DFT results

Crystal & Case & Theory & Remark & Highest occupied level of the slab's upper half (relative to vacuum) [eV] & Lowest unoccupied level of the slab's upper half (relative to vacuum) [eV] \\
\hline
β-Si3N4(0001) with 6.0 F and 6.0 NH per nm², after replacing 2.0 N per nm² by 3 F each & 1.50 nm² cell & HSE06//r2SCAN+rVV10 & a rebuilt layer, which a real surface needn't reach & -7.51 & -1.36 \\
HfO2 (amorphous, initially bare) after O → S substitution at 10.0 nm⁻² & 1.20 nm² supercell & HSE06//r2SCAN+rVV10 & a rebuilt layer, which a real surface needn't reach; one patch of a glass that a learned potential made; the slab may be too thin & -7.15 & -4.36 \\